Simulation summary

TASK run on SrSbO₃ (C2/m) finished: mean electron mass = 0.33 m_e
r²SCAN run on LaHfPO6 (P312), on the lattice of LaHfSbO6 finished: mean electron mass = 0.60 m_e
r²SCAN run on YHfNO₂ (I2₁2₁2₁), 20 GPa finished: mean electron mass = 0.55 m_e
GGA-PBEsol run on In₂Al₄P₅Sb (P3m1) (remark: doubtful: the gap is so narrow that the bands may be inverted) finished: mean electron mass = 0.36 m_e
HSE06 run on Sr₆TeS₄Se (C2/m) (remark: doubtful) finished: mean electron mass = 0.40 m_e
r²SCAN run on Cu₄Mg₂SiGeS₈ (Amm2) finished: mean electron mass = 0.33 m_e
HSE06+D3(BJ) run on C27H22N2O (P-1), at 1 GPa finished: mean electron mass = 2.11 m_e
HSE06 run on Lu2ScAlO6 (C2/m), -3% uniaxial strain along [010] finished: mean electron mass = 0.57 m_e